Computed values

Calculations on C4NbSi3 (space group P3m1, trigonal) with rSCAN yield an electronic DOS in a window of about ±0.4 eV centered on the Fermi energy of 0.287 states/eV per atom.